Sr2Ca3V3O13 in P-6 | r2SCAN+rVV10 | magnetic moment per atom: 0.00 μB/atom